Simulation summary

[r2SCAN meta-GGA] tetragonal AlMoTaTi [P4mm], Nb substitutional on Ta (NbTa), substitution level 1/8: unit-cell edge length a = 3.274 Å, unit cell dimension c = 6.110 Å, average of the 14 shortest interatomic distances from the doping site = 2.965 Å, ΔV/V (per-atom volumes) = 0.029 %
[r2SCAN meta-GGA] triclinic Pd3As [P1]: unit-cell edge length a = 4.838 Å, cell parameter along the b axis = 7.516 Å, unit cell dimension c = 7.516 Å
[MACE-MPA-0 (machine-learned potential)] orthorhombic Zn2MgSrF8 [Cmmm], (0 1 0) surface, d_slab = 7.0 Å: surface formation energy = 0.37 J/m²
[HISS] hexagonal CuKS [P6_3/mmc], neutral Cu self-interstitial (Cu(i)), 24-atom simulation cell: calculated energy of the lowest unoccupied state relative to the highest occupied state = 1.097 eV, total spin magnetic moment of the cell = 1 μB, largest on-site spin moment = 0.130 μB
[DFT (PBEsol)] monoclinic Zn8LaMg4 [C2/m]: DOS within ~0.4 eV of EF = 0.301 states/eV per atom
[DD-r2SCANH] BaH4O2I2 [C2/c], S substituting for I, 1 in 8 (remark: doubtful): calculated largest Eg near the Fermi energy = 3.444 eV
[r2SCAN meta-GGA] monoclinic Sn2Ni2Sr2N [C2/m], (0 1 0) surface, d_slab = 10.4 Å: work function = 3.70 eV
[r2SCAN meta-GGA] Ti6V2CN3 [Cm], Sn substituting for Ti (site 1 of 6), 1 in 18: DOS within ~0.4 eV of EF = 0.607 states/eV per atom